First-principles data

a-Si39B16C45 (at.%, 2.474 g/cc) by r²SCAN+rVV10 (remark: a learned potential made the glass) -> Young's modulus 236 GPa, mean bond length ⟨d⟩ 1.885 angstrom, formation energy E_f 0.207 eV/atom, scalar pressure -11 GPa
a-(Al2O3)0.6(B2O3)0.4 by r²SCAN with HSE06's shift (remark: a learned potential made the glass) -> computed optical band gap (Tauc) 6.46 eV, n at 633 nm 1.605
Mo52Ta26Ti22 amorphous alloy by DFT-r2SCAN (remark: a learned potential made the glass) -> density 10.57 g/cm3, average coordination number 12.9, mean bond length ⟨d⟩ 2.924 angstrom, formation energy E_f 0.172 eV/atom
a-(Nb2O5)0.515(SiO2)0.485 by DFT-r2SCAN (remark: a learned potential made the glass) -> static dielectric constant 13.7
amorphous La39Nb33Ti28 oxide by r²SCAN+rVV10 (remark: a learned potential made the glass) -> density 5.245 g/cm3, Young's modulus 88.8 GPa, avg. CN of cations 6.38, mean bond length ⟨d⟩ 2.209 angstrom, formation energy E_f -3.38 eV/atom
a-(SiO2)0.497(ZrO2)0.291(Al2O3)0.109(La2O3)0.103 by r²SCAN with HSE06's shift (remark: a learned potential made the glass) -> computed optical band gap (Tauc) 5.70 eV, n at 633 nm 1.780
amorphous Si42Sb5Te45S8 by r²SCAN+rVV10 (remark: a learned potential made the glass) -> density 4.088 g/cm3, Young's modulus 27.1 GPa, average coordination number 2.90, mean bond length ⟨d⟩ 2.481 angstrom, formation energy E_f -0.0232 eV/atom
a-Ge48Te36Se16 by r²SCAN with HSE06's shift (remark: a learned potential made the glass; this method failed a lab check: Tauc gap, between like materials) -> computed optical band gap (Tauc) 0.453 eV
a-Ge23Si18Sb18Se41 by r²SCAN with HSE06's shift (remark: a learned potential made the glass; this method failed a lab check: Tauc gap, between like materials) -> computed optical band gap (Tauc) 0.869 eV
a-(La2O3)0.493(BaO)0.507 by DFT-r2SCAN (remark: a learned potential made the glass) -> static dielectric constant 22.3
a-(TiO2)0.601(Ta2O5)0.153(ZrO2)0.172(Nb2O5)0.074 by r²SCAN with HSE06's shift (remark: a learned potential made the glass) -> computed optical band gap (Tauc) 4.17 eV, n at 633 nm 2.287
a-(In2O3)0.361(ZnO)0.49(WO3)0.15 by DFT-r2SCAN (remark: a learned potential made the glass) -> static dielectric constant 16.6
amorphous As50Ge8Se42 by r²SCAN with HSE06's shift (remark: a learned potential made the glass; this method failed a lab check: Tauc gap, between like materials) -> computed optical band gap (Tauc) 1.27 eV
a-(Al2O3)0.299(HfO2)0.273(TiO2)0.234(ZrO2)0.195 by r²SCAN+rVV10 (remark: a learned potential made the glass) -> density 5.146 g/cm3, Young's modulus 145 GPa, avg. CN of cations 5.43, mean bond length ⟨d⟩ 1.960 angstrom, formation energy E_f -3.42 eV/atom
a-(CaO)0.494(Al2O3)0.235(SiO2)0.272 by r²SCAN+rVV10 (remark: a learned potential made the glass) -> density 2.873 g/cm3, Young's modulus 83.4 GPa, avg. CN of cations 4.88, mean bond length ⟨d⟩ 2.052 angstrom, formation energy E_f -3.25 eV/atom
a-Zr0.61La0.24Hf0.15O0.788N0.728 by r²SCAN+rVV10 (remark: a learned potential made the glass) -> density 6.267 g/cm3, Young's modulus 124 GPa, avg. CN of cations 5.82, mean bond length ⟨d⟩ 2.245 angstrom, formation energy E_f -2.68 eV/atom